{"compound": "TiSnSe4", "system": "sheet", "method": "DFT (PBEsol)", "work function [eV]": 5.77}
{"compound": "molybdenum(IV) oxide (MoO2)", "space_group": "P4_2/mnm", "system": "in the PbO2 lattice", "method": "MACE-MPA-0 (machine-learned potential)", "lowest optical phonon at the zone centre (negative if imaginary) [cm⁻¹]": -205.8}